DFT results

Calculations on an O atom (bonded to 2 In and 1 Zn; 3.36 Å from the defect) at an O vacancy (charge +2; the missing O was bonded to 2 In and 1 Ga; nearest metals Ga at 2.1 Å, In at 2.4 Å, In at 2.8 Å, Ga at 3.5 Å and In at 3.8 Å) in amorphous InGaZnO4 (cooled at 270 K/ps) with HSE06 on r²SCAN geometries (remark: such values missed their lab check; a learned potential made the glass; includes a lasting rearrangement of the glass) yield a quadrupole coupling C_Q of ¹⁷O of 6.05 MHz.